When tetragonal Nb2S [P4/nmm, tetragonal] is calculated with r2SCAN, the bulk modulus K is 74 GPa. When rhombohedral cadmium cyanamide [R-3m, rhombohedral] is calculated with HSE06, the enthalpy of formation is 0.1 eV per atom. We ran r2SCAN on cubic GdRh4Sr [F-43m, cubic] (remark: the magnetic order is undecided) and found that its net magnetization is 1.2 μB per atom. When the (101) surface of orthorhombic Co2HgY6 [Immm, orthorhombic] is calculated with r2SCAN, the γ_surf is 1.1 J/m2. When V2Cr2C3 [Cmcm] is calculated with r2SCAN, the calculated bandgap energy is 0.0 eV. We ran r2SCAN on the (100) surface of triclinic Li2Mo3S4 [P1, triclinic] (remark: may be polar) and found that its γ_surf is 0.6 J/m2. We ran r2SCAN+rVV10 on tetragonal InNbRh2 [I4/mmm, tetragonal] and found that its shear modulus is 76 GPa and its modulus of elasticity is 205 GPa. We ran a search for surface states (r2SCAN) on wurtzite boron phosphide [P63mc, hexagonal] and found that its semilocal-DFT surface bandgap is 0.46 eV. When tetragonal Cd2OS [I-42d, tetragonal] is calculated with HSE06, the calculated smallest direct band-gap energy E_g,dir is 1.34 eV. We ran r2SCAN, at 300 K with vibrations on pyrochlore praseodymium zirconate and found that its equilibrium volume at 300 K (r2SCAN + phonons) is 14.36 Å^3/atom. We ran r2SCAN+D4 on GeS [Cmcm] and found that its energy barrier for interlayer sliding is 4.58 meV Å⁻². When BaSi2B2O8 [Pnma] is calculated with r2SCAN, the bulk modulus K is 76 GPa.